{"formula": "Sr2LaFe2RuO9", "sg": "P-3m1, no. 164", "xc": "GGA-PBEsol", "net spin moment [Bohr magnetons per atom]": 0.6}
{"formula": "MnNi5", "sg": "Cmmm, no. 65", "xc": "MEAM (force field)", "average volume per atom [Å³/atom]": 11}
{"formula": "K2PtCl6-type Rb2WCl6", "xc": "GGA-PBEsol", "formation energy per atom [eV per atom]": -1.4, "experiment": "formation enthalpy = -1429 kJ/mol (single crystal, 298 K)"}
{"formula": "TaRh5", "sg": "P-62m, no. 189", "xc": "N12", "density of states N(E) averaged over approximately EF ± 0.2 eV [states/eV per atom]": 1.272}
{"formula": "MgCd2Zn2Te5", "sg": "Imm2, no. 44", "xc": "GGA-PBEsol", "softest optical mode frequency at q = 0 (negative if unstable) [1/cm]": 30.25}
{"formula": "InGaAl6N8", "sg": "P3m1, no. 156", "xc": "PET-MAD-S 1.6 (machine-learned potential)", "softest optical mode frequency at q = 0 (negative if unstable) [1/cm]": 64.23, "average κL at 300 K [W/(m·K)]": 91.08, "κph(300 K) perpendicular to the c axis [W/(m·K)]": 122.0, "c-axis lattice thermal conductivity at 300 K [W/(m·K)]": 29.28, "Tr(κL)/3 at 300 K with zero isotopic mass variance [W/(m·K)]": 93.40}
{"formula": "FeCr2S4", "sg": "C2/m, no. 12", "case": "under 3 GPa pressure", "xc": "GGA-PBEsol", "density of states N(E) averaged over approximately EF ± 0.2 eV [states/eV per atom]": 0.622}
{"formula": "ZrTa7", "sg": "P4/mmm, no. 123", "xc": "r²SCAN", "mass per unit volume [g/cm3]": 15.18, "mean NN distance [Å]": 2.871, "unit-cell parameter a [Å]": 4.712, "unit cell dimension c [Å]": 6.691, "average distance from the Zr site to its 8 nearest neighbors [Å]": 2.927}
{"formula": "PdNi3Si4", "sg": "Amm2", "case": "+2% biaxial strain in the (100) plane", "xc": "r²SCAN", "longest Si–neighbour distance in the first coordination sphere [Å]": 2.963, "strain along the (100) plane normal [%]": -2.821}
{"formula": "Ru2SiP", "sg": "P4/mmm", "xc": "SCAN", "formation energy per atom [eV per atom]": -0.4}
{"formula": "sinoite (Si2N2O)", "xc": "GGA-PBEsol", "ΘD (elastic) [K]": 829.4}
{"formula": "Mg2Cd2ZnTe5", "sg": "Imm2", "xc": "GGA-PBEsol", "transverse acoustic velocity vT in polycrystalline form [km/s]": 1.685, "ΘD (elastic) [K]": 176.5}
{"formula": "Au3AgZn4", "sg": "R-3m, no. 166", "case": "[0001], [11-20] shear strain component = +3.38%", "xc": "MS-B86bl", "density of states N(E) averaged over approximately EF ± 0.2 eV [states/eV per atom]": 0.234}
{"formula": "Y2B3C", "sg": "Imm2", "xc": "r2SCAN-L", "formation energy per atom [eV per atom]": -0.5}
{"formula": "FrFeF6", "sg": "R-3, no. 148", "xc": "HISS", "Voigt–Reuss–Hill shear modulus [GPa]": 4.73, "aggregate Young's modulus Y (VRH) [GPa]": 11.32, "c11 [GPa]": 12.21, "c12 [GPa]": 0.25, "c13 [GPa]": 2.70, "c33 [GPa]": 24.54}
{"formula": "Li4CuNI2", "sg": "Immm, no. 71", "xc": "r²SCAN", "formation energy per atom [eV per atom]": -0.9}